- polar orthorhombic (Pca21) ZrO2 with Sc on 6.25% of the cation sites and compensating vacancies on 1.56% of the O sites, Zr30Sc2O63 SQS supercell, one configuration, matched to the polar phase's (111) plane at +3% biaxial strain, own lowest-energy orientation: r²SCAN+rVV10 (remark: the best-oriented polar phase is strongly distorted) ECN(Sc) 5.8, average bond length of Sc 2.134 Å, ECN(Zr) 6.4, average bond length of Zr 2.147 Å, ECN(O) 3.3, average bond length of O 2.149 Å
- reaction CF2BrCF2Br(g) + e⁻ → CF2BrCF2⁻(g, weakly bound fragment complex) + Br(g), parent molecule: 1,2-dibromotetrafluoroethane: ωB97M-V//ωB97X-D3(BJ) (remark: not checked against measurements) thermochemical threshold at 0 K -0.01 eV
- alpha-alumina (space group R-3c), P_Al, charge -1, spin 1/2, about C3 symmetry, nucleus: P with 3 O at 1.88 to 1.90 Å, part of the defect and with the most spin: hybrid DFT (HSE06) (remark: the isotropic part lacks core polarization) isotropic hfcc a(³¹P) -232 MHz, dipolar ³¹P hyperfine coupling T (A∥ = A_iso + 2T) 337 MHz
- pristine RuAl(110), O atom (bonded to S, and to Ru of the surface) of intact adsorbed SOCl2, adsorbate coverage of 1.00 per nm²: r²SCAN on r²SCAN+rVV10 geometries (remark: partly dissociated, with a bond stretched by over 18%; at best metastable, as a reacted form is lower) Bader effective charge of oxygen in the ground state -1.13 e, final-state Bader charge of O, including the core-hole charge -0.75 e, gain in QTAIM electron population of the adsorbate due to the core hole (exaggerates the charge transfer) 0.71